DFT results

PBEsol at r2SCAN's lattice predicts that the F–vacancy complex (F_O–Vac_Si) in α-quartz SiO2 (charge -3, C1 symmetry) (remark: further local modes may be missing) has a d(F–Si) at the defect of 1.576 Å.